- the reaction Ru(C2H5)Cp(CO)2* → RuCp(CO)2* + C2H5* on Ru(10-11): optB88-vdW//rev-vdW-DF2 (remark: the same calculation in rev-vdW-DF2 missed its lab check; further bonds break past the saddle) forward barrier Ea,fwd, referenced to the adsorbed reactant 0.70 eV, apparent activation barrier, referenced to the gas-phase reactant -2.47 eV